Compound; Symmetry; Method; Remark; Enthalpy of formation [eV per atom]
NbVGa₆; C2/m, monoclinic; revPBE; doubtful: it includes the strain energy of another functional's geometry; -0.17
GeAs₂S₂Te₂; Imm2, orthorhombic; PET-OMat-S (machine-learned potential); -; 0.04
ordered Mg₀.₅Zn₀.₅Sn₂O₅; Amm2, orthorhombic; PBEsol; -; -1.81
Ca₃BiVO₇; I4mm, tetragonal; LDA; doubtful: it includes the strain energy of another functional's geometry; -2.36
ordered ReSe₁.₅Te₀.₅; P3m1, trigonal; LDA; doubtful: it includes the strain energy of another functional's geometry; -0.02
Ga2PAs; Cm; PBEsol; -; -0.35
AlNbO4; P21/c; LAK; doubtful: it includes the strain energy of another functional's geometry; -2.81
Sr₂TiSnO₆; P4/mbm, tetragonal; PBE; -; -2.67